Simulation summary

AgAl3As2Te2 (space group P-4m2) | r2SCAN+rVV10 | theoretical minimum vertical gap between the valence and conduction bands: 1.24 eV